Calculated properties

With rev-vdW-DF2//r²SCAN+rVV10, we obtain for MoOCl4 adsorbed on a full inhibitor layer of ethanol (bound by EtOH → C2H5O* + ½ H2; 6.7 per nm²) on clean W(110) (in-plane cell area 1.48 nm²) (remark: not checked against measurements; the adsorbed precursor is ionized, so this holds only at about one per cell) an E_ads of the molecule (negative = bound) of -1.91 eV.